First-principles data

1. ScZrAl [I4mm, No. 107]: HSE06 theoretical band gap 0.00 eV
2. Pb3Zr2SnO9 [P3m1], on the lattice of Pb3Zr2TiO9: HSE06 theoretical band gap 4.15 eV
3. ZnPtNi2N [P4/mmm]: r2SCAN-L theoretical band gap 0.00 eV
4. ZrOHI [R3̄m, No. 166], under 4 GPa: HSE06+D3(BJ) theoretical band gap 3.00 eV
5. w-AlN, +2.25% [0001]/[11̄00] shear strain: r2SCAN+rVV10 theoretical band gap 4.90 eV [experimental value: unstrained AlN (P63mc): band gap 6.1 eV]
6. Mo2RuCu [Cmmm]: HSE06 theoretical band gap 0.00 eV
7. bcc Nb, +2% biaxial strain parallel to (001), zero out-of-plane strain: HSE06 theoretical band gap 0.00 eV [experimental value: unstrained Nb (Im-3m): band gap 0 eV (a metal, no gap)]
8. cristobalite-type BPO₄ [I4̄, No. 82]: HSE06 theoretical band gap 9.48 eV
9. SrAg₂SiS₄ [I222, No. 23]: r2SCAN0 theoretical band gap 2.69 eV [experimental value: SrAg2SiS4 (tetragonal, I-42m): band gap 2.08 eV]
10. BeMgCd2Te4 [Cm]: HSE06 theoretical band gap 2.22 eV
11. Ta₆Mn₄CoPd [I4/mmm, No. 139]: BLYP theoretical band gap 0.00 eV
12. Ca₂LaBiO₆ [C2/m, No. 12]: HSE06 theoretical band gap 3.07 eV
13. wurtzite GaAs, biaxially strained by +3% in the (112̄0) plane: r2SCAN+D3(BJ)-ATM theoretical band gap 0.43 eV [experimental value: unstrained GaAs (sphalerite, F-43m): band gap 1.42 eV (298 K)]
14. Mg3Sb2 [P-3m1]: HSE06 theoretical band gap 0.56 eV [experimental value: band gap 0.82 eV (α, 298 K)]
15. CdSc2Ag [P4/mmm]: MS2 theoretical band gap 0.00 eV
16. alpha-CuInSe₂: HSE06 theoretical band gap 0.76 eV [experimental value: band gap 0.98 eV (chalcopyrite)]